Calculated properties

We ran AFQMC on the volume (with the RPA's size correction) on cubic Na3PSe4 (I-43m) and found that its AFQMC bulk modulus is 25.7 GPa, its equilibrium volume V0 from auxiliary-field QMC is 24.06 Å³ per atom and its auxiliary-field quantum Monte Carlo correction to the volume is 1.3 %.

We ran r²SCAN on SrN2 (I4/mmm) and found that its shear modulus μ is 38 GPa and its Young modulus is 98 GPa.

When the (21-30) surface plane of TbPt3Zn2 (P6_3/mmc) is calculated with r²SCAN, the surface energy is 1.53 J/m².

When MgScAlO4 (R3m) is calculated with r²SCAN, the computed bandgap is 5.07 eV.